First-principles data

r2SCAN+rVV10 predicts that HoSb in Fm-3m has a reflectivity at 450 nm of 38 %, a reflectivity at 550 nm of 38 %, a reflectivity at 633 nm of 39 % and a reflectivity at 650 nm of 39 %.
r²SCAN predicts that Sc2IrAuGa4 in Amm2 has a reflectivity at 450 nm of 50 %, a reflectivity at 550 nm of 50 %, a reflectivity at 633 nm of 55 % and a reflectivity at 650 nm of 55 %.
r²SCAN predicts that TiNbMo4 in Cmmm has a reflectivity at 450 nm of 60 %, a reflectivity at 550 nm of 58 %, a reflectivity at 633 nm of 59 % and a reflectivity at 650 nm of 60 %.
r²SCAN gives Hf3Pd12Zn in P4/mmm a reflectivity at 450 nm of 62 %, a reflectivity at 550 nm of 61 %, a reflectivity at 633 nm of 57 % and a reflectivity at 650 nm of 55 %.
r²SCAN predicts that SrYMgIn in P4mm has a reflectivity at 450 nm of 54 %, a reflectivity at 550 nm of 55 %, a reflectivity at 633 nm of 58 % and a reflectivity at 650 nm of 58 %.
r²SCAN gives La2Ir4Sn3Sb in P-4m2 a reflectivity at 450 nm of 42 %, a reflectivity at 550 nm of 46 %, a reflectivity at 633 nm of 48 % and a reflectivity at 650 nm of 48 %.
r²SCAN predicts that Pd8Al2Sb in Imm2 has a reflectivity at 450 nm of 53 %, a reflectivity at 550 nm of 57 %, a reflectivity at 633 nm of 57 % and a reflectivity at 650 nm of 56 %.
r²SCAN gives LaZn2Ge in P4/mmm a reflectivity at 450 nm of 61 %, a reflectivity at 550 nm of 71 %, a reflectivity at 633 nm of 70 % and a reflectivity at 650 nm of 70 %.